First-principles data

According to evGW0@PBEsol, a two-dimensional crystal of ordered GeSe₀.₅Te₀.₅ (+1.5% biaxial strain in its plane) has a calculated lowest direct band-gap energy E_dir of 1.275 eV. At the DFT (LDA) level, Ir1 Mn1 Ni1 Ta1 (Pmmm, orthorhombic) (remark: doubtful) shows a magneto-crystalline anisotropy energy per atom (positive values indicate an easy axis) of -0.206 meV/atom, a magneto-crystalline anisotropy energy (MAE) per volume (positive values favour an easy axis) of -2.592 MJ/m³ and a m_L (most magnetic element) of 0.023 μ_B. At the DFT (r2SCAN) level, Br3 I1 Mg1 Rb2 (Immm, orthorhombic) (at 4.5 GPa) shows a volume of 32 Å3/atom. According to ωB97X, NaBiTi2O6 (C2/m) has a calculated VBM–CBM gap of 8.6 eV. Measurements on Na0.5Bi0.5TiO3 (alloy, R3c) find an optical gap of 3.03 eV (ceramic, direct-gap Tauc plot, UV-visible Tauc plot). At the hybrid DFT (HSE06) level, Au1 Co2 Cu1 Pt4 (P4mm, tetragonal) (-1.5% biaxial strain in the (110) plane) shows a magnetic moment of 0.7 μB per atom. According to HSE03, C6H7NO3 (P21/m) (at 3 GPa) has a calculated lowest direct band-gap energy E_dir of 3.923 eV. At the PBEsol+DMFT level, YMn2C2 (I4/mmm) (on the lattice of YMn2B2) shows a calculated VBM–CBM gap of 0.0 eV. At the DFT (r2SCAN) level, Al2 Rh2 Si1 (P-3m1, trigonal) (on the lattice of Co2Al2Si) shows a c33 of 534.6 GPa, a c44 of 128.4 GPa, an isotropic Poisson ratio (VRH) of 0.352, a polycrystalline P-wave velocity of 8.063 km/s, a S-wave velocity of the polycrystalline material of 3.853 km/s and a Debye temperature from elastic constants of 553.4 K.